{"formula": "amorphous Fe72B19Ta9", "xc": "r²SCAN", "remark": "a learned potential made the glass", "density [g/cm³]": 8.719, "mean coordination": 12.2, "mean bond length [Å]": 2.512, "formation energy [eV/atom]": 0.0293}
{"formula": "a-(Ga2O3)0.294(ZnO)0.529(In2O3)0.176", "xc": "r2SCAN with HSE06's shift", "remark": "a learned potential made the glass", "refractive index at 633 nm": 2.013}
{"formula": "melt-quenched amorphous Al₀.₉₃Y₀.₀₇O₀.₉₅N₀.₃₇", "xc": "r²SCAN", "remark": "a learned potential made the glass", "static dielectric constant": 9.68}
{"formula": "a-Si45C9N46 (at.%, 3.097 g/cm3)", "xc": "r2SCAN with HSE06's shift", "remark": "a learned potential made the glass; this method failed a lab check: refractive index", "refractive index at 633 nm": 2.294}
{"formula": "amorphous 69.4HfO2·11.8Ta2O5·12.9SiO2·5.9Al2O3", "xc": "r2SCAN+rVV10", "remark": "a learned potential made the glass", "density [g/cm³]": 7.786, "Young's modulus [GPa]": 127, "mean coordination of the cations": 5.77, "mean bond length [Å]": 2.019, "formation energy [eV/atom]": -3.43}
{"formula": "a-(ZrO2)0.32(GeO2)0.05(TeO2)0.63", "xc": "r2SCAN+rVV10", "remark": "a learned potential made the glass", "density [g/cm³]": 5.222, "Young's modulus [GPa]": 55.9, "mean coordination of the cations": 4.74, "mean bond length [Å]": 2.014, "formation energy [eV/atom]": -1.93}
{"formula": "a-Si42N50O8 (2.878 g/cm3)", "xc": "r²SCAN", "remark": "a learned potential made the glass", "static dielectric constant": 8.24}
{"formula": "a-Ge18P7Te75", "xc": "r2SCAN with HSE06's shift", "remark": "a learned potential made the glass", "refractive index at 1550 nm": 4.580}